First-principles data

At the PBEsol level, the Ta-Ir-In compound TaIr2In [Fm-3m, #225] shows an E_f of -0.2 eV atom⁻¹.